Computed values

## glassy InGaZnO4, interstitial H (charge 0; as H on metal; nearest metals Zn at 2.0 Å, Ga at 2.5 Å, Zn at 2.6 Å, Ga at 2.8 Å and Ga at 3.2 Å)
LAK on r2SCAN geometries results
remark: not checked against measurements; a learned potential made the glass; the structure isn't a minimum in HSE06; this form is never the stable one in HSE06
standard deviation of the full EPR spectrum due to In, Ga and H hyperfine splittings: 20.8 mT
residual In, Ga and H hyperfine-induced ESR width without the dominant nucleus (SD of the full spectrum about its centre): 5.0 mT
unpaired-spin participation ratio relative to the cell size (about 170 atoms): 0.025

## non-crystalline In–Ga–Zn oxide with [In]:[Ga]:[Zn] = 1:2:1, O vacancy (charge +1; the missing O was bonded to 1 In, 2 Ga and 1 Zn; nearest metals Ga at 1.8 Å, In at 1.9 Å, Ga at 2.1 Å, Zn at 2.5 Å and Zn at 3.5 Å)
HSE06 on r2SCAN geometries results
remark: not checked against measurements; a learned potential made the glass; this form is never the stable one in HSE06
standard deviation of the full EPR spectrum due to In, Ga and H hyperfine splittings: 135.9 mT
residual In, Ga and H hyperfine-induced ESR width without the dominant nucleus (SD of the full spectrum about its centre): 40.3 mT
unpaired-spin participation ratio relative to the cell size (about 170 atoms): 0.045